Calculated properties

According to r2SCAN, CaMnB4 in Pbam, No. 55 has a calculated density of 3.96 g/cm³, an energy above the lowest-energy combination of other phases of 10 meV per atom, an E_coh per atom of 5.45 eV per atom and a DOS at the Fermi level of 0.14 per eV per atom.

At the r2SCAN level, BaNb3O6 in P-62m, No. 189 shows a calculated density of 5.61 g/cm³, an energy above the lowest-energy combination of other phases of 45 meV per atom, an E_coh per atom of 6.68 eV per atom and a DOS at the Fermi level of 0.27 per eV per atom.

At the r2SCAN level, Al3Te5 in Pnnm, No. 58 shows a calculated density of 4.48 g/cm³, an energy above the lowest-energy combination of other phases of 36 meV per atom and an E_coh per atom of 3.26 eV per atom.

At the PBEsol level, Pt4ZnSi3 in R3 shows a calculated density of 13.61 g/cm³, an energy above the lowest-energy combination of other phases of 151 meV per atom and a DOS at the Fermi level of 0.28 per eV per atom.